crystal  space group  system  functional  remark  result  expt.
tetragonal Hf$_3$ZrSi$_4$S$_4$  I4mm, tetragonal  -  PET-OMat-S+D3(BJ) (machine-learned potential)  -  bulk modulus 140 GPa  -
monoclinic Sb$_3$Al$_3$P$_2$As$_4$  Cm, monoclinic  -  PBEsol  -  formation energy -0.12 eV/atom  -
hexagonal BaFe$_2$Al$_9$  P6/mmm, hexagonal  Mn$_{Fe}$ center, 1/4 substitution  PBEsol  -  substitution energy 0.75 eV  -
CdGeBr$_4$Cl$_2$  -  2D form  optB88-vdW  -  electron affinity 5.36 eV  -
tetragonal CuMnSb  I-4m2, tetragonal  Bi$_{Sb}$ center, 1/8 substitution  PBEsol  -  density of states within about 0.4 eV of the Fermi level 0.407 states/eV per atom; net spin moment of the cell 0.001 μB; largest spin moment on one atom 3.850 μB  -
willemite-II Si3N4  I-43d  neutral N interstitial, 28-atom cell  B3LYP  doubtful  calculated widest gap near the Fermi level 2.469 eV  undoped Si3N4 (amorphous): band gap 5.0 eV (approximate value)
rhombohedral Al$_2$NP  R3m, rhombohedral  O$_{N}$ center, 12.5% O-doped  PBE+D3(BJ)  doubtful: the k-mesh, or the interpolation on it, may be too coarse  mean distance from the doped site to its 4 nearest neighbours 2.092 Å  -
hexagonal ordered Ge$_{1.5}$Si$_{1.5}$N$_4$  P-6, hexagonal  O$_{N}$ center (next to 3 Si), 1/16 substitution  r2SCAN  -  lattice constant a 7.886 Å; lattice constant c 2.995 Å; mean distance from the doped site to its 3 nearest neighbours 1.807 Å; change in volume per atom 1.729 %  -